[r2SCAN+rVV10] fluorinated α-Al2O3(0001) with 10.2×10¹⁴ F/cm², top Al atom (originally bonded to 3 F and 3 O) carrying 2 OiPr (the surface has 2 F fewer), on a reconstructed surface, cell area 1.37 nm² (remark: the surface has many rebuilt forms, and lower ones may exist): Bader charge of the Al atom = 2.60 e, total Bader charge of the ligands = -1.65 e, outward displacement of the Al atom = 0.08 Å, length of the Al atom's shortest bond to the surface = 1.75 Å, number of the Al atom's remaining bonds to the surface = 4